Calculated properties

V(AsO3)(O2) [Cc] / r2SCANh / magnetic moment 0.0 μB/atom
hexagonal MnIrGe [No. 189] / r2SCAN+rVV10 / magnetic moment 1.3 μB/atom